La2RuZn2Si3 (Amm2, No. 38)
functional: r2SCAN+rVV10
shear modulus: 45.7 GPa
Young's modulus: 118 GPa

Fe3RuAl4 (I4/mmm, No. 139)
functional: r²SCAN
shear modulus: 60 GPa
Young's modulus: 156 GPa

CuCrO2 (R-3m)
functional: r2SCAN+U+rVV10
shear modulus: 56 GPa
Young's modulus: 153 GPa

W2O5 (Pmma, No. 51)
functional: r2SCAN+U
shear modulus: 84 GPa
Young's modulus: 222 GPa

Mn2PtO6 (P-31m)
functional: r2SCAN+U+rVV10
shear modulus: 50 GPa
Young's modulus: 123 GPa

Ni2PtO4 (Cmmm, No. 65)
functional: r2SCAN+U
shear modulus: 69 GPa
Young's modulus: 179 GPa

LiMg5Ni2O8 (Immm, No. 71)
functional: r2SCAN+U
shear modulus: 120 GPa
Young's modulus: 290 GPa

MgV4Pd2 (I4/mmm, No. 139)
functional: r2SCAN+rVV10
shear modulus: 54 GPa
Young's modulus: 145 GPa

SbO2F (C2/c, No. 15)
functional: r²SCAN
shear modulus: 71 GPa
Young's modulus: 159 GPa

RhPt3Zn4 (P4/mmm)
functional: r²SCAN
shear modulus: 58 GPa
Young's modulus: 159 GPa

NiCu3 (R-3m, No. 166)
functional: r²SCAN
shear modulus: 67 GPa
Young's modulus: 178 GPa

orthorhombic Mn3V2O8
functional: r2SCAN+U
shear modulus: 50 GPa
Young's modulus: 132 GPa

TaWMn4Al4Si8 (Cmmm)
functional: r²SCAN
shear modulus: 155 GPa
Young's modulus: 365 GPa

Ca8CoBi3N3 (P4/mmm)
functional: r2SCAN+rVV10
shear modulus: 48.1 GPa
Young's modulus: 114 GPa

Mo2FeCoIrPt3 (P4mm, No. 99)
functional: r²SCAN
shear modulus: 126 GPa
Young's modulus: 323 GPa

V3MnGa2N2 (P63/mmc, No. 194)
functional: r²SCAN
shear modulus: 100 GPa
Young's modulus: 248 GPa